Computed values

Crystal; System; Method; Remark; Migration barrier in the easiest direction minus the bulk's [eV]; Migration barrier in the easiest direction minus the bulk's, plus the segregation energy [eV]
diffusion of the Si self-interstitial along the coincidence interface of Si-terminated NiSi2(111) with Ti-terminated TiN(111); matched at 7:12 surface cells, rotated by 10.9°, TiN strained by -2.8% and -2.8%; RPBE; "the same calculation in r2SCAN missed its lab check; an idealized interface; a path might leave an antisite behind; the defect's lowest form includes an antisite, and might come apart"; 0.60; -2.27